Computed values

With r²SCAN+U with independent particles and r²SCAN+U's gap, at 589 nm, we obtain for MoNbO₄ in P2/c a refractive-index anisotropy Δn at 589 nm (when below the direct energy gap) of 0.186 and a refractive index at 589 nm (for photon energies below the direct gap) of 2.76.

Calculations on Cd₃Mg₂Se₅ in I-4m2 with r²SCAN with independent particles and G0W0's gap, at 589 nm yield a refractive-index anisotropy Δn at 589 nm (when below the direct energy gap) of 0.004 and a refractive index at 589 nm (for photon energies below the direct gap) of 2.37.

With r²SCAN+rVV10 with independent particles and HSE06's gap, at 589 nm, we obtain for K2NiTe2 in Immm a refractive-index anisotropy Δn at 589 nm (when below the direct energy gap) of 1.116 and a refractive index at 589 nm (for photon energies below the direct gap) of 2.71.

Calculations on TcLaO₅ in Cmcm with r²SCAN with independent particles and HSE06's gap, at 589 nm yield a refractive-index anisotropy Δn at 589 nm (when below the direct energy gap) of 0.209 and a refractive index at 589 nm (for photon energies below the direct gap) of 2.26.

With r²SCAN with independent particles and HSE06's gap, at 589 nm, we obtain for MoO2Cl2 in Cc a refractive-index anisotropy Δn at 589 nm (when below the direct energy gap) of 0.371 and a refractive index at 589 nm (for photon energies below the direct gap) of 2.26.